{"compound": "Si4O5N2 (amorphous)", "system": "reaction Si-N + HCl → Si-Cl + H-N of one molecule with one Si-N bond, at one 1.73 Å bond picked as typical, with the attacked Si bonded to 2 O and 2 N, and the leaving N to 3 Si at angles of 107° and 129° to the bond", "method": "rev-vdW-DF2 on r2SCAN+rVV10 geometries", "remark": "barely checked against measurements; a learned potential made the glass; probably about 0.2 eV too low, to judge by coupled cluster on molecules; the attacked bond doesn't fully break", "transition-state energy (relative to the free gas and the empty glass) [eV]": 1.45, "activation barrier (from the molecule's lowest state beside the bond) [eV]": 1.89}
{"compound": "As2Se3 (amorphous)", "system": "reaction Se-Se + HCl → Se-Cl + H-Se of one molecule with one Se-Se bond, lowest found in a search over such bonds", "method": "r2SCAN+rVV10", "remark": "barely checked against measurements; a learned potential made the glass; probably about 0.2 eV too low, to judge by coupled cluster on molecules", "transition-state energy (relative to the free gas and the empty glass) [eV]": 0.68}
{"compound": "hydrogenated amorphous Si network (H12Si108) in which 10% of the atoms are H", "system": "reaction Si-Si + HCl → Si-Cl + H-Si of one molecule with one Si-Si bond, lowest found in a search over such bonds", "method": "r2SCAN on r2SCAN+rVV10 geometries", "remark": "barely checked against measurements; a learned potential made the glass; some cells of the glass have a lower form; probably about 0.2 eV too low, to judge by coupled cluster on molecules; the molecule may have easier ways to react; the attacked bond doesn't fully break", "transition-state energy (relative to the free gas and the empty glass) [eV]": 0.22}
{"compound": "Si(100)-(2×1) surface with every surface dimer terminated by one Cl per atom", "system": "etch step (*Si)2(*SiCl)SiCl + Cl(g) → (*Si)(*SiCl)SiCl2 + *Si• (Cl• breaking the Si-Si back bond; biaxially strained by -2%), 1.14 nm² cell", "method": "HSE06-D3(BJ)//r2SCAN+rVV10", "remark": "this method missed its lab check on barriers; a barrierless path may exist; a lower path may exist; semilocal DFT tends to lower or remove radicals' barriers; the saddle may be that of another motion; without the halogen atom's spin-orbit coupling", "transition-state energy (relative to the separated reactants) [eV]": 0.05}
{"compound": "amorphous LaAlO3", "system": "reaction La-O + H2 → La-H + H-O of one molecule with one La-O bond, lowest found in a search over such bonds", "method": "r2SCAN+rVV10", "remark": "barely checked against measurements; a learned potential made the glass; probably about 0.2 eV too low, to judge by coupled cluster on molecules; the search is unsure in glasses with a metal; the attacked bond doesn't fully break", "transition-state energy (relative to the free gas and the empty glass) [eV]": 0.28}
{"compound": "SiOCN (amorphous, 11 at% H, model formula Si40O40N18C10H14)", "system": "reaction Si-O + HBr → Si-Br + H-O of one molecule with one Si-O bond, at one 1.64 Å bond picked as typical, with the attacked Si bonded to 2 O and 2 C, and the leaving O to 2 Si at an angle of 120° to the bond", "method": "r2SCAN on r2SCAN+rVV10 geometries", "remark": "barely checked against measurements; the glass is a bond-switching model; probably about 0.2 eV too low, to judge by coupled cluster on molecules; a higher saddle may lie on the way", "transition-state energy (relative to the free gas and the empty glass) [eV]": 2.43, "activation barrier (from the molecule's lowest state beside the bond) [eV]": 1.19}
{"compound": "GeSe (amorphous)", "system": "reaction Ge-Se + H2 → Ge-H + H-Se of one molecule with one Ge-Se bond, lowest found in a search over such bonds", "method": "r2SCAN on r2SCAN+rVV10 geometries", "remark": "barely checked against measurements; a learned potential made the glass; probably about 0.2 eV too low, to judge by coupled cluster on molecules; a higher saddle may lie on the way", "transition-state energy (relative to the free gas and the empty glass) [eV]": 0.93}
{"compound": "Si2N2O (amorphous)", "system": "reaction Si-O + H2S → Si-SH + H-O of one molecule with one Si-O bond, at one 1.64 Å bond picked as typical, with the attacked Si bonded to 1 O and 3 N, and the leaving O to 2 Si at an angle of 114° to the bond", "method": "r2SCAN+rVV10", "remark": "barely checked against measurements; a learned potential made the glass; probably about 0.2 eV too low, to judge by coupled cluster on molecules; the highest of 2 saddles; the attacked bond doesn't fully break", "transition-state energy (relative to the free gas and the empty glass) [eV]": 3.54}
{"compound": "organosilicate glass (SiCOH) with 25% of the bridging O atoms replaced by CH2 (Si32C16O48H32 supercell)", "system": "reaction Si-C + H2S → Si-SH + H-C of one molecule with one Si-C bond, at one 1.84 Å bond picked as typical, with the attacked Si bonded to 3 O and 1 C, and the leaving C to 2 H and 2 Si at angles of 110°, 110° and 110° to the bond", "method": "rev-vdW-DF2 on r2SCAN+rVV10 geometries", "remark": "barely checked against measurements; the glass is a bond-switching model; other bonds change too; probably about 0.2 eV too low, to judge by coupled cluster on molecules", "transition-state energy (relative to the free gas and the empty glass) [eV]": 2.49, "activation barrier (from the molecule's lowest state beside the bond) [eV]": 2.97}
{"compound": "ZnSnO3 (amorphous)", "system": "reaction Sn-O + HF → Sn-F + H-O of one molecule with one Sn-O bond, lowest found in a search over such bonds", "method": "r2SCAN on r2SCAN+rVV10 geometries", "remark": "barely checked against measurements; a learned potential made the glass; probably about 0.2 eV too low, to judge by coupled cluster on molecules; the search is unsure in glasses with a metal; the molecule may have easier ways to react; the attacked bond doesn't fully break; the energy may include a settling of the glass", "transition-state energy (relative to the free gas and the empty glass) [eV]": 0.12}
{"compound": "Ge(111) whose top-layer Ge atoms each carry one H", "system": "etch step I(g) → I (on its neighbour Ge), with the surface's Ge-Ge parted (the first reaction of I• near the Ge-Ge back bond of (*Ge)GeI3; once the site has reacted with 2 HI), 1.25 nm² cell", "method": "r2SCAN+rVV10", "remark": "this method missed its lab check on barriers; a barrierless path may exist; another bond may react more easily; its electronic state is in doubt; semilocal DFT tends to lower or remove radicals' barriers; without the halogen atom's spin-orbit coupling", "transition-state energy (relative to the separated reactants) [eV]": -0.55}
{"compound": "GeS2 (amorphous)", "system": "reaction Ge-S + H2 → Ge-H + H-S of one molecule with one Ge-S bond, lowest found in a search over such bonds", "method": "PBE0-D3(BJ) on r2SCAN+rVV10 geometries", "remark": "barely checked against measurements; a learned potential made the glass; probably about 0.2 eV too low, to judge by coupled cluster on molecules; a higher saddle may lie on the way", "transition-state energy (relative to the free gas and the empty glass) [eV]": 0.56}
{"compound": "GeSe2 (amorphous)", "system": "reaction Ge-Se + HCl → Ge-Cl + H-Se of one molecule with one Ge-Se bond, mean over 3 typical bonds", "method": "r2SCAN+rVV10", "remark": "barely checked against measurements; a learned potential made the glass; probably about 0.2 eV too low, to judge by coupled cluster on molecules", "transition-state energy (relative to the free gas and the empty glass) [eV]": 1.01, "activation barrier (from the molecule's lowest state beside the bond) [eV]": 0.90}
{"compound": "HfSiO4 (amorphous)", "system": "reaction Hf-O + HBr → Hf-Br + H-O of one molecule with one Hf-O bond, at one 1.99 Å bond picked for a low transition state, with the attacked Hf bonded to 5 O, and the leaving O to 1 Si and 1 Hf at an angle of 109° to the bond", "method": "PBE0-D3(BJ) on r2SCAN+rVV10 geometries", "remark": "barely checked against measurements; a learned potential made the glass; probably about 0.2 eV too low, to judge by coupled cluster on molecules; the search is unsure in glasses with a metal; the attacked bond doesn't fully break", "transition-state energy (relative to the free gas and the empty glass) [eV]": -0.22, "activation barrier (from the molecule's lowest state beside the bond) [eV]": 0.32}
{"compound": "bond-switching model of amorphous SiO2 at normal density", "system": "reaction Si-O + H2 → Si-H + H-O of one molecule with one Si-O bond, at one 1.6 Å bond picked as typical, with the attacked Si bonded to 4 O, and the leaving O to 2 Si at an angle of 147° to the bond", "method": "r2SCAN on r2SCAN+rVV10 geometries", "remark": "barely checked against measurements; the glass is a bond-switching model; probably about 0.2 eV too low, to judge by coupled cluster on molecules", "transition-state energy (relative to the free gas and the empty glass) [eV]": 2.97, "activation barrier (from the molecule's lowest state beside the bond) [eV]": 3.01}
{"compound": "GeO2 (amorphous)", "system": "reaction Ge-O + NH3 → Ge-NH2 + H-O of one molecule with one Ge-O bond, mean over 3 typical bonds", "method": "rev-vdW-DF2 on r2SCAN+rVV10 geometries", "remark": "barely checked against measurements; a learned potential made the glass; probably about 0.2 eV too low, to judge by coupled cluster on molecules; at some sites the attacked bond doesn't fully break; a higher saddle may lie on the way; at some sites it includes a lasting rearrangement of the glass; at some sites a higher saddle may lie on the way", "transition-state energy (relative to the free gas and the empty glass) [eV]": 0.81}
{"compound": "CaMgSi2O6 (amorphous)", "system": "reaction Ca-O + NH3 → Ca-NH2 + H-O of one molecule with one Ca-O bond, at one 2.41 Å bond picked as typical, with the attacked Ca bonded to 7 O, and the leaving O to 1 Si and 3 Ca at angles of 98°, 101° and 161° to the bond", "method": "r2SCAN+rVV10", "remark": "barely checked against measurements; a learned potential made the glass; other bonds change too; probably about 0.2 eV too low, to judge by coupled cluster on molecules; the search is unsure in glasses with a metal; the attacked bond doesn't fully break; includes a lasting rearrangement of the glass", "transition-state energy (relative to the free gas and the empty glass) [eV]": 1.34}
{"compound": "porous organosilicate glass (SiCOH) with a CH3:Si ratio of 2:3 (Si27C18O45H54 model)", "system": "reaction Si-CH3 + HBr → Si-Br + CH4 of one molecule with one Si-CH3 bond, at one 1.84 Å bond picked for a low product, with the attacked Si bonded to 3 O and 1 C, and the leaving C to 3 H and 1 Si at angles of 110°, 111° and 111° to the bond", "method": "r2SCAN+rVV10", "remark": "barely checked against measurements; the glass is a bond-switching model; probably about 0.2 eV too low, to judge by coupled cluster on molecules", "transition-state energy (relative to the free gas and the empty glass) [eV]": 1.46, "activation barrier (from the molecule's lowest state beside the bond) [eV]": 1.70}
{"compound": "amorphous SiBCN with 8% H (modelled as Si28B24N54C8H10)", "system": "reaction B-C + CH3OH → B-OCH3 + H-C of one molecule with one B-C bond, at one 1.53 Å bond picked for a low transition state, with the attacked B bonded to 2 N and 1 C, and the leaving C to 2 B and 2 Si at angles of 86°, 113° and 129° to the bond", "method": "r2SCAN on r2SCAN+rVV10 geometries", "remark": "barely checked against measurements; the glass is a bond-switching model; this glass's gap and easiest reactions may be those of defects; probably about 0.2 eV too low, to judge by coupled cluster on molecules", "transition-state energy (relative to the free gas and the empty glass) [eV]": 1.46, "activation barrier (from the molecule's lowest state beside the bond) [eV]": 1.53}
{"compound": "amorphous InGaZnO4 with 6.9 OH per nm²", "system": "reaction O-H* + SiHCl3 → O-SiHCl2* + HCl (first ligand exchange), 1.16 nm² cell", "method": "r2SCAN+rVV10", "remark": "this method missed its lab check on barriers; a higher saddle may lie on the way; one patch of a glass that a learned potential made", "transition-state energy (relative to the separated reactants) [eV]": -0.33, "reverse barrier (from the adsorbed products) [eV]": 0.84}
{"compound": "hydrogenated amorphous silicon carbide (SiC:H) with 42% H (modelled as Si40C44H60)", "system": "reaction Si-Si + H2S → Si-SH + H-Si of one molecule with one Si-Si bond, at one 2.31 Å bond picked as typical, with the attacked Si bonded to 1 H, 2 C and 1 Si, and the leaving Si to 2 C and 2 Si at angles of 103°, 113° and 114° to the bond", "method": "r2SCAN on r2SCAN+rVV10 geometries", "remark": "barely checked against measurements; the glass is a bond-switching model; other bonds change too; probably about 0.2 eV too low, to judge by coupled cluster on molecules", "transition-state energy (relative to the free gas and the empty glass) [eV]": 2.83, "activation barrier (from the molecule's lowest state beside the bond) [eV]": 2.21}
{"compound": "Ga2O3 (amorphous)", "system": "reaction Ga-O + HF → Ga-F + H-O of one molecule with one Ga-O bond, at one 1.84 Å bond picked for a low transition state, with the attacked Ga bonded to 4 O, and the leaving O to 3 Ga at angles of 94° and 118° to the bond", "method": "r2SCAN+rVV10", "remark": "barely checked against measurements; a learned potential made the glass; probably about 0.2 eV too low, to judge by coupled cluster on molecules; the search is unsure in glasses with a metal; the attacked bond doesn't fully break", "transition-state energy (relative to the free gas and the empty glass) [eV]": -0.40, "activation barrier (from the molecule's lowest state beside the bond) [eV]": 0.12}
{"compound": "uncovered monoclinic HfO2 (-111)", "system": "ligand transfer O* + BBr3 → O-BBr2* + Br*, which hands Br to a top Hf atom (originally bonded to 6 O), 1.31 nm² cell", "method": "rev-vdW-DF2//r2SCAN+rVV10", "remark": "not checked against measurements; a higher saddle may lie on the way; the saddle covers only a later part of the step", "transition-state energy (relative to the separated reactants) [eV]": -2.50}
{"compound": "La2Si2O7 (amorphous)", "system": "reaction La-O + H2S → La-SH + H-O of one molecule with one La-O bond, lowest found in a search over such bonds", "method": "PBE0-D3(BJ) on r2SCAN+rVV10 geometries", "remark": "barely checked against measurements; a learned potential made the glass; probably about 0.2 eV too low, to judge by coupled cluster on molecules; the search is unsure in glasses with a metal; the molecule may have easier ways to react; the attacked bond doesn't fully break", "transition-state energy (relative to the free gas and the empty glass) [eV]": -0.53}
{"compound": "otherwise adsorbate-free GaN(10-10) surface", "system": "reaction N2H4(g) + H* → N2H3* + H2(g) (exchange with a surface group; the molecule's H atom bonds to the surface group's H atom, and the rest of the molecule stays on the surface) at a surface Ga atom, 1.32 nm² cell", "method": "HSE06-D3(BJ)//r2SCAN+rVV10", "remark": "not checked against measurements", "transition-state energy (relative to the separated reactants) [eV]": -0.02, "reverse barrier (from the adsorbed products) [eV]": 0.61}
{"compound": "borosilicate glass with four B to 15 Si (modelled as Si30B8O72)", "system": "reaction Si-O + NH3 → Si-NH2 + H-O of one molecule with one Si-O bond, at one 1.63 Å bond picked for a low transition state and for a low product, with the attacked Si bonded to 4 O, and the leaving O to 1 B and 1 Si at an angle of 137° to the bond", "method": "PBE0-D3(BJ) on r2SCAN+rVV10 geometries", "remark": "barely checked against measurements; the glass is a bond-switching model; probably about 0.2 eV too low, to judge by coupled cluster on molecules", "transition-state energy (relative to the free gas and the empty glass) [eV]": 0.30, "activation barrier (from the molecule's lowest state beside the bond) [eV]": 0.57}
{"compound": "amorphous Si40O70 (SiOₓ, x = 1.75)", "system": "reaction Si-O + HBr → Si-Br + H-O of one molecule with one Si-O bond, at one 1.64 Å bond picked for a low product, with the attacked Si bonded to 4 O, and the leaving O to 2 Si at an angle of 128° to the bond", "method": "rev-vdW-DF2 on r2SCAN+rVV10 geometries", "remark": "barely checked against measurements; the glass is a bond-switching model; other bonds change too; probably about 0.2 eV too low, to judge by coupled cluster on molecules; a higher saddle may lie on the way", "transition-state energy (relative to the free gas and the empty glass) [eV]": 2.43, "activation barrier (from the molecule's lowest state beside the bond) [eV]": 2.43}
{"compound": "clean GaAs(001)(2×4)-β2", "system": "reaction Sb(CH3)3(g) → Sb(CH3)2* + CH3* (dissociative adsorption) at the two atoms of one dimer (bare As and bare As), the dimer is a top one, 2.55 nm² cell", "method": "RPBE//r2SCAN+rVV10", "remark": "r2SCAN+rVV10 missed its lab check on barriers; a higher saddle may lie on the way", "transition-state energy (relative to the separated reactants) [eV]": 2.65, "reverse barrier [eV]": 1.00}
{"compound": "a-SiOC (9 at.% C, H-free, Si42C10O64 supercell)", "system": "reaction Si-O + H2S → Si-SH + H-O of one molecule with one Si-O bond, at one 1.66 Å bond picked as typical, with the attacked Si bonded to 3 O and 1 C, and the leaving O to 2 Si at an angle of 129° to the bond", "method": "PBE0-D3(BJ) on r2SCAN+rVV10 geometries", "remark": "barely checked against measurements; the glass is a bond-switching model; probably about 0.2 eV too low, to judge by coupled cluster on molecules; a higher saddle may lie on the way", "transition-state energy (relative to the free gas and the empty glass) [eV]": 2.16, "activation barrier (from the molecule's lowest state beside the bond) [eV]": 2.64}
{"compound": "hydroxylated monoclinic ZrO2(-111), with 4.5 bridging OH per nm²", "system": "reaction O-H* + MgCp2 → O-Mg(C5H5)* + CpH (first ligand exchange), 1.33 nm² cell", "method": "RPBE//r2SCAN+rVV10", "remark": "r2SCAN+rVV10 missed its lab check on barriers; a higher saddle may lie on the way", "transition-state energy (relative to the separated reactants) [eV]": 1.01, "reverse barrier (from the adsorbed products) [eV]": 0.54}
{"compound": "fluorosilicate glass (SiOF) with 7% F (modelled as Si36F8O68)", "system": "reaction Si-F + H2S → Si-SH + HF of one molecule with one Si-F bond, at one 1.58 Å bond picked as typical, with the attacked Si bonded to F at 1.58, O at 1.60, O at 1.62 and O at 1.62 Å, and the leaving F to 1 Si", "method": "rev-vdW-DF2 on r2SCAN+rVV10 geometries", "remark": "barely checked against measurements; the glass is a bond-switching model; probably about 0.2 eV too low, to judge by coupled cluster on molecules", "transition-state energy (relative to the free gas and the empty glass) [eV]": 1.66, "activation barrier (from the molecule's lowest state beside the bond) [eV]": 2.07}
{"compound": "borophosphosilicate glass with three B and two P to 14 Si (modelled as Si28B6P4O75)", "system": "reaction Si-O + H2S → Si-SH + H-O of one molecule with one Si-O bond, mean over 3 typical bonds", "method": "r2SCAN+rVV10", "remark": "barely checked against measurements; the glass is a bond-switching model; probably about 0.2 eV too low, to judge by coupled cluster on molecules", "transition-state energy (relative to the free gas and the empty glass) [eV]": 2.18, "activation barrier (from the molecule's lowest state beside the bond) [eV]": 2.01}